Simulation summary

Task: estimate the r2SCAN with a full core hole result for an O atom (neighbours Zn at 1.85 Å (which has 3 O), Ga at 1.90 Å (5 O), Ga at 1.95 Å (4 O); 3.53 Å from the defect) at an O vacancy (charge 0; the missing O was bonded to 1 In, 1 Ga and 1 Zn; nearest metals Ga at 1.5 Å, In at 1.9 Å, Zn at 3.0 Å, Zn at 3.4 Å and Zn at 3.7 Å) in amorphous InGaZnO4 of low density (5.24 g/cm³) (remark: such values missed their lab check; a learned potential made the glass).
Answer: change in oxygen K-edge X-ray absorption onset energy from that of the same atom without the defect -0.14 eV and E_centroid(with defect) − E_centroid(without defect) for the same atom's O K-edge absorption 0.23 eV